crystal  case  theory  remark  result
Ge dangling bond back-bonded to two Ge and one O near the Al2O3/Ge(001) interface  0.3 Å into the Ge from interface 2, the lower (001) face of Ge against Al2O3, total charge 0, reaction: Ge-H + H′2 → Ge-H′ + HH′  r2SCAN+rVV10 + transition-state theory with a kT/h prefactor  one path at one site in one model; more than one step, with one saddle converged; not checked against measurements  log10 of the zero-point-corrected forward rate per second (at 125 °C) -7.6; log10 of the zero-point-corrected forward rate per second (at 400 °C) 1.0; log10 of the zero-point-corrected reverse rate per second (at 125 °C) -7.6; log10 of the zero-point-corrected reverse rate per second (at 400 °C) 1.0
Si dangling bond back-bonded to two Si and one O near the Al2O3/Si(001) interface  0.6 Å into the Si from interface 2, the lower (001) face of Si against Al2O3, total charge 0, reaction: Si-H → H in one of that atom's back bonds  RPBE + transition-state theory with a kT/h prefactor  one path at one site in one model; the same calculation in HSE06 missed its lab check  log10 of the zero-point-corrected forward rate per second (at 125 °C) -10.7; log10 of the zero-point-corrected forward rate per second (at 400 °C) -0.8
Si dangling bond back-bonded to three O atoms near the interface of SiO2 on Si0.5Ge0.5(001) strained to Si  3.6 Å into the amorphous SiO2 from interface 2, total charge 0, reaction: Si-Cl + H2O → Si-OH + HCl  RPBE + transition-state theory with a kT/h prefactor  one path at one site in one model; the reactants have a lower arrangement; not checked against measurements  log10 of the zero-point-corrected forward rate per second (at 125 °C) 0.5; log10 of the zero-point-corrected forward rate per second (at 400 °C) 5.8
O vacancy near the interface between monoclinic HfO2(001) and amorphous SiO2, HfO2 on top  1.7 Å into the monoclinic HfO2 from interface 2, total charge +1, reaction: H in the O vacancy → the vacancy + H on a nearby anion  r2SCAN + transition-state theory with a kT/h prefactor  one path at one site in one model; not checked against measurements  log10 of the zero-point-corrected forward rate per second (at 125 °C) -21.8; log10 of the zero-point-corrected forward rate per second (at 400 °C) -7.4; log10 of the zero-point-corrected reverse rate per second (at 125 °C) 5.9; log10 of the zero-point-corrected reverse rate per second (at 400 °C) 9.0
C dangling bond (three Si back bonds) near the interface of SiO2 with the polar faces of 4H-SiC  0.8 Å into the 4H-SiC from interface 2, the C face, (000-1), of 4H-SiC against SiO2, total charge 0, reaction: C-H → bare C + H in a nearby bond  HISS + transition-state theory with a kT/h prefactor  one path at one site in one model; the same calculation in HSE06 missed its lab check  log10 of the zero-point-corrected forward rate per second (at 125 °C) -36.4; log10 of the zero-point-corrected forward rate per second (at 400 °C) -16.0; log10 of the zero-point-corrected reverse rate per second (at 125 °C) 10.3; log10 of the zero-point-corrected reverse rate per second (at 400 °C) 11.6
a regular Al-O bond near the interface of amorphous Al2O3 on SnO(001)  0.4 Å into the amorphous Al2O3 from interface 1, total charge 0, reaction: Al-O + H2O → Al-OH + H-O  HISS + transition-state theory with a kT/h prefactor  one path at one site in one model; may include a change elsewhere in the stack; not checked against measurements  log10 of the zero-point-corrected forward rate per second (at 125 °C) 9.6; log10 of the zero-point-corrected forward rate per second (at 400 °C) 11.2; log10 of the zero-point-corrected reverse rate per second (at 125 °C) -3.9; log10 of the zero-point-corrected reverse rate per second (at 400 °C) 3.2
near-interface oxygen vacancy in a-La2O3/a-SiO2  1.2 Å into the amorphous SiO2 from interface 1, total charge 0, reaction: Si-Si + HF → Si-F + H-Si  HSE06 + transition-state theory with a kT/h prefactor  one path at one site in one model; may include a change elsewhere in the stack; not checked against measurements  log10 of the zero-point-corrected forward rate per second (at 125 °C) -5.5; log10 of the zero-point-corrected forward rate per second (at 400 °C) 2.2
regular Si-O bond near the interface of HfO2/nitrided SiO2 on Si(001)  1.4 Å into the amorphous SiO2 from interface 2, the first interface of SiO2 with HfO2, total charge 0, reaction: Si-O + H2O → Si-OH + H-O  HSE06 + transition-state theory with a kT/h prefactor  one path at one site in one model; the reactants have a lower arrangement; not checked against measurements  log10 of the zero-point-corrected forward rate per second (at 125 °C) -0.3; log10 of the zero-point-corrected forward rate per second (at 400 °C) 5.3
a regular Al-O bond near the interface of Al2SiO5 on GaN(0001)  1.4 Å into the amorphous Al2SiO5 from interface 1, the Ga face, (0001), of GaN against Al2SiO5, total charge 0, reaction: Al-O + H2 → Al-H + H-O  HSE06 + transition-state theory with a kT/h prefactor  one path at one site in one model; the bonds that change differ from those named; not checked against measurements  log10 of the zero-point-corrected forward rate per second (at 125 °C) -18.9; log10 of the zero-point-corrected forward rate per second (at 400 °C) -5.7; log10 of the zero-point-corrected reverse rate per second (at 125 °C) 7.0; log10 of the zero-point-corrected reverse rate per second (at 400 °C) 9.7
an As dangling bond (backed by one Al, one Ga and one In) near the interface of Al2O3 on As-terminated In0.5Ga0.5As(001)  1.1 Å into the In0.5Ga0.5As from interface 1, the upper As-terminated (001) face of In0.5Ga0.5As against Al2O3, total charge 0, reaction: As-H + H′2 → As-H′ + HH′  r2SCAN+rVV10 + transition-state theory with a kT/h prefactor  one path at one site in one model; an end point may not be fully relaxed; more than one step, with one saddle converged; not checked against measurements  log10 of the zero-point-corrected forward rate per second (at 125 °C) 5.5; log10 of the zero-point-corrected forward rate per second (at 400 °C) 8.8
SiO2/Si(001)  Si dangling bond (backed by three Si, a centre of the Pb family) near the interface, 0.9 Å into the Si from interface 1, total charge 0, reaction: Si-H + H2O → Si-OH + H2  r2SCAN+rVV10 + transition-state theory with a kT/h prefactor  one path at one site in one model; the reactants have a lower arrangement; not checked against measurements  log10 of the zero-point-corrected forward rate per second (at 125 °C) -1.5; log10 of the zero-point-corrected forward rate per second (at 400 °C) 4.6
near-interfacial V_O center in the Al2O3 (amorphous)/β-Ga2O3(-201) stack  6.0 Å into the β-Ga2O3 from interface 2, total charge +1, reaction: H in the O vacancy → the vacancy + H on a nearby anion  HSE06 + transition-state theory with a kT/h prefactor  one path at one site in one model; not checked against measurements  log10 of the zero-point-corrected forward rate per second (at 125 °C) -10.0; log10 of the zero-point-corrected forward rate per second (at 400 °C) -0.4; log10 of the zero-point-corrected reverse rate per second (at 125 °C) 3.0; log10 of the zero-point-corrected reverse rate per second (at 400 °C) 7.3
threefold-coordinated Si with back bonds to one Ge, one O and one Si near the interface of HfO2/SiO2 on Si-strained Si0.75Ge0.25(001)  0.6 Å into the Si0.75Ge0.25 from interface 1, the upper (001) face of Si0.75Ge0.25 against SiO2, total charge 0, reaction: Si-H + H2S → Si-SH + H2  r2SCAN + transition-state theory with a kT/h prefactor  one path at one site in one model; an end point may not be fully relaxed; the reactants have a lower arrangement; not checked against measurements  log10 of the zero-point-corrected forward rate per second (at 125 °C) -30.4; log10 of the zero-point-corrected forward rate per second (at 400 °C) -12.5
missing O atom near the interface of an Al2O3 film on Al0.25Ga0.75N(0001)  2.9 Å into the amorphous Al2O3 from interface 2, the N face, (000-1), of Al0.25Ga0.75N against Al2O3, total charge +1, reaction: H in the O vacancy → the vacancy + H on a nearby anion  HISS + transition-state theory with a kT/h prefactor  one path at one site in one model; not checked against measurements  log10 of the zero-point-corrected forward rate per second (at 125 °C) -19.4; log10 of the zero-point-corrected forward rate per second (at 400 °C) -6.0; log10 of the zero-point-corrected reverse rate per second (at 125 °C) 7.1; log10 of the zero-point-corrected reverse rate per second (at 400 °C) 9.7
O dangling bond (one Hf back-bond) near the a-HfO2/1L-MoS2 interface  1.4 Å into the amorphous HfO2 from interface 1, total charge 0, reaction: O-H + H′2 → O-H′ + HH′  HISS + transition-state theory with a kT/h prefactor  one path at one site in one model; more than one step, with one saddle converged; not checked against measurements  log10 of the zero-point-corrected forward rate per second (at 125 °C) -2.4; log10 of the zero-point-corrected forward rate per second (at 400 °C) 4.1; log10 of the zero-point-corrected reverse rate per second (at 125 °C) -2.4; log10 of the zero-point-corrected reverse rate per second (at 400 °C) 4.1
SiO2 layer on Si0.75Ge0.25(001) strained to match silicon in-plane  Si dangling bond (backed by two Si and one Ge, a model of the Pb1 centre) near the interface, 1.0 Å into the Si0.75Ge0.25 from interface 1, total charge 0, reaction: Si-H → bare Si + H on a nearby anion  r2SCAN + transition-state theory with a kT/h prefactor  one path at one site in one model; the same calculation in HSE06 missed its lab check  log10 of the zero-point-corrected forward rate per second (at 125 °C) -23.3; log10 of the zero-point-corrected forward rate per second (at 400 °C) -8.3; log10 of the zero-point-corrected reverse rate per second (at 125 °C) 9.5; log10 of the zero-point-corrected reverse rate per second (at 400 °C) 11.1